formula, symmetry, system, method, remark, result
wurtzite GaN, P6_3mc, "interstitial H atom adjacent to an interstitial H atom, lowest-energy structure taken separately for each charge", DFT-HSE06, not checked against measurements, "ΔE^f (q = 0, hydrostatic, ΔV/V_0 = -1.5%) 92 meV; ΔE^f (q = 0, hydrostatic, ΔV/V_0 = +1.5%) -89 meV; E_form(ε_biax = -2%) − E_form(ε_biax = 0), (001) plane, q = 0 221 meV; E_form(ε_biax = +2%) − E_form(ε_biax = 0), (001) plane, q = 0 -208 meV; ΔE_form (-1% strain, uniaxial stress ∥ [100], q = 0, most stable orientation) 36 meV; ΔE_form (+1% strain, uniaxial stress ∥ [100], q = 0, most stable orientation) -36 meV"
zinc blende SiC, -, "substitutional Ir on the Si site, lowest-energy structure taken separately for each charge", DFT-HSE06, not checked against measurements, "hydrostatic strain-induced shift in formation energy for charge state q = +1 at ΔV/V = -1.5%, with E_F at the valence band maximum 118 meV; hydrostatic strain-induced shift in formation energy for charge state q = +1 at ΔV/V = +1.5%, with E_F at the valence band maximum -112 meV; strain-induced change in formation energy of the defect in charge state +1 with the Fermi level at the valence band maximum, most favourable orientation, (001) biaxial strain of -2% 290 meV; strain-induced change in formation energy of the defect in charge state +1 with the Fermi level at the valence band maximum, most favourable orientation, (001) biaxial strain of +2% -49 meV; formation energy at -1% strain under [110] uniaxial stress relative to the unstrained crystal, charge state +1, energetically most favourable orientation, Fermi level at the valence band maximum 122 meV; formation energy at +1% strain under [110] uniaxial stress relative to the unstrained crystal, charge state +1, energetically most favourable orientation, Fermi level at the valence band maximum -14 meV"
wurtzite AlN, -, "substitutional Li on the Al site adjacent to substitutional Ti on the Al site, lowest-energy structure taken separately for each charge", DFT-HSE06, not checked against measurements, "hydrostatic strain-induced shift in formation energy for charge state q = -2 at ΔV/V = -1.5%, with E_F at the valence band maximum 153 meV; hydrostatic strain-induced shift in formation energy for charge state q = -2 at ΔV/V = +1.5%, with E_F at the valence band maximum -161 meV; strain-induced shift in formation energy under -2% in-plane biaxial strain on (001), q = -2, E_F = E_VBM 855 meV; strain-induced shift in formation energy under +2% in-plane biaxial strain on (001), q = -2, E_F = E_VBM -952 meV; formation energy at -1% strain under [100] uniaxial stress relative to the unstrained crystal, charge state -2, energetically most favourable orientation, Fermi level at the valence band maximum 162 meV; formation energy at +1% strain under [100] uniaxial stress relative to the unstrained crystal, charge state -2, energetically most favourable orientation, Fermi level at the valence band maximum -174 meV"